First-principles data

VNbCN [R3m, #160], at the lattice parameters of TiNbCN | DFT-PBEsol | computed VBM–CBM gap 0.00 eV